{"compound": "unsupported 6-cation-layer (010) slab cleaved from ferroelectric o-Hf0.5Zr0.5O2 (Pca21)", "system": "alternating hafnium and zirconium planes, polar along c, oxygen atoms added in peroxide form, 1 for every 27 Å² of each face", "method": "HSE06 on r2SCAN+rVV10 geometries", "remark": "not checked against measurements; the bare film is only metastable", "surface peroxide formation energy E_f per extra O atom (bare slab reference, O2 reservoir, negative if favorable) [eV]": 0.240, "ionization energy shift with respect to the bare film (referenced to the bulk band edge, average of both faces) [eV]": 0.01}
{"compound": "a free-standing (100) film of 6 cation layers cut from polar orthorhombic (Pca21) ZrO2", "system": "polar axis c, with 1 × (3 O replaced by 2 N) on each face per 26 Å² cell", "method": "r2SCAN on r2SCAN+rVV10 geometries", "remark": "not checked against measurements; the bare film is only metastable", "reaction energy ΔE of the bare slab with NH3, giving off H2O, per 3 O removed and 2 N incorporated (ΔE < 0 favourable) [eV]": 5.350}
{"compound": "unsupported (112) nanosheet comprising 8 cationic layers of t-HfO2 (P42/nmc)", "system": "indexed with a = 3.6 Å, b = 3.6 Å, c = 5.2 Å, 1 × (O → 2 Cl) per 36 Å² surface cell on each side", "method": "r2SCAN+rVV10", "remark": "not checked against measurements; the bare film is only metastable; it may have no barrier to the lower form; only metastable", "ΔE_rxn per O exchanged for 2 Cl (clean-slab reference, HCl consumed, H2O formed, negative if favored) [eV]": -3.004, "ionization energy shift with respect to the bare film (referenced to the bulk band edge, average of both faces) [eV]": 3.29}